Computed values

Within r²SCAN, the (111) surface of BeAl2GeN4 in I-42m (remark: may be polar) is found to have a surface energy γ of 2.96 J m-2.